DFT results

Within DFT-PBEsol, TeSe₃O (P1) (+1% biaxial strain in the (010) plane) (remark: without LO-TO splitting) is found to have a highest zone-center phonon frequency of 551 cm⁻¹.

Within r²SCAN+D3(BJ), LuAgSSe (R-3m) (-1.5% biaxial strain in the (11-20) plane) is found to have a volume of 21.9 Å³ per atom.

Within PET-OMat-S (machine-learned potential), Sc₄Y₃N₇ (R3m) is found to have a lowest optical phonon at the zone centre (negative if imaginary) of 75.30 cm⁻¹.

Within DFT (LDA), Nb₂Mn₃Sn (R-3m) is found to have a net magnetic moment of 0.52 μB per atom.

Within DFT-PBEsol, VMn3Ge2C2 (P3m1) is found to have a bulk modulus of 193 GPa.

CuAuZnGeSe₄ (I-4) was studied in PET-MAD-S 1.6 (machine-learned potential) (remark: without LO-TO splitting), where its highest zone-center phonon frequency equals 233 cm⁻¹.

InAlB₂N₄ (Pm) (-1.5% uniaxial strain along [001]) was studied in DFT-HSE06, where its calculated band gap equals 3.63 eV.

YHTe₂ (P2₁/m) was studied in HSE06+D3, where its calculated band gap equals 1.37 eV.

Within DFT-r2SCAN, In₃Ga₃Sb₂P₄ (Cm) (+1.6% biaxial strain in the (001) plane, other dimensions held) is found to have a mean distance to the nearest neighbour of 2.498 Å, a shortest distance from Sb to its first shell of neighbours of 2.627 Å and a longest distance from Sb to its first shell of neighbours of 2.852 Å.

Within DFT-r2SCAN, TaPtCu (P-6m2) is found to have a formation energy of -0.41 eV per atom.

ZnO (P4₂/mnm) (+1.6% uniaxial strain along [001]) was studied in rigid-ion Morse (force field), where its energy relative to the unstrained cell equals 0.945 meV/atom and its uniaxial stress, positive in tension equals 1.572 GPa.

Within DFT-r2SCAN, PtLiZn (I4mm) is found to have a density of states within about 0.2 eV of the Fermi level of 0.306 states/eV per atom, a mean Fermi velocity of 6.599 10⁵ m/s, a Drude plasma energy (mean over directions) of 5.917 eV, a Drude plasma energy (in the basal plane) of 4.941 eV, a Drude plasma energy (along c) of 7.498 eV and a resistivity times mean free path, ρλ (mean over directions) of 11.42 10⁻¹⁶ Ω m².

Cd2Zn3SSe4 (R3m) (-4.5% biaxial strain in the (11-20) plane, other dimensions held) was studied in DFT-HSE06 (remark: without LO-TO splitting), where its highest zone-center phonon frequency equals 352 cm⁻¹.

Within DFT-HSE06, PtAl₃ (Cmcm) is found to have a calculated band gap of 0.00 eV.

α-CF₄ (at 2 GPa) was studied in HSE06+BSE, where its binding energy of the lowest direct exciton equals 3.377 eV, its energy of the lowest bright exciton equals 9.931 eV and its refractive index at 589 nm with excitons equals 1.380.

Within DFT-HSE06, Pb₃Ge₄ (R-3m) (on the lattice of Sn3Ge4) is found to have a calculated band gap of 0.00 eV.